[r2SCAN on r2SCAN+rVV10 geometries] Mo(110), with half a layer of O in threefold hollows (2×1), surface Mo atom (bonded to O and 10 Mo, and to Cl of the adsorbate; 1.1 Å below the adsorbate-free surface's top heavy atom; one of 4 alike) beside reacted HfCl4 (split into Cl3Hf (on Mo and O) and Cl (on Mo)), coverage 0.89 per nm² (remark: other products may be lower): ground-state q_Bader(Mo) = 0.32 e, Bader atomic charge q(Mo) in the core-hole final state, hole charge counted = -0.12 e, spread of the Mo 3d5/2 initial-state shifts across like atoms (highest minus lowest) = 0.34 eV